First-principles data

Compound	Case	Method	Remark	Core-level Al 2p3/2 binding energy (from the vacuum level of the adsorbate-free surface, calibrated to one measured line) [eV]
amorphous Al2O3 with 7.2 F per nm²	surface Al atom (bonded to F and 3 O, and to Cl of the adsorbate; 3.5 Å below the adsorbate-free surface's top heavy atom) beside intact adsorbed TaCl5, coverage 0.90 per nm²	HSE06 ΔSCF on r²SCAN+rVV10 geometries	its lab check passed, but had no case like this; one small patch, and a learned potential made the glass; the surface is metastable, as it has a lower form; its calibration, in a metal, may not carry over; a bond of the surface opens	81.45